DFT results

| compound | symmetry | system | functional | percentage of ballistic conductance due to states more than 75% localized within 5 Å of the surface [%] |
|---|---|---|---|---|
| cubic Rh | Fm-3m | unsupported 3.08-nm-thick nanosheet with (111) faces, made, 14-atomic-layer slab, ordered O adsorption on the top side at 8 × 10¹⁴ atoms/cm², conduction along [10-1] at 300 K, site-projected within atomic spheres | r2SCAN | 0.0 |
| tetragonal molybdenum silicide MoSi2 | I4/mmm | unsupported 2.94-nm-thick nanosheet with (110) faces, made, 13-atomic-layer slab, ordered H adsorption on the top side at 5.6 × 10¹⁴ atoms/cm², conduction along [1-1-1] at 300 K, site-projected within atomic spheres | r2SCAN | 51 |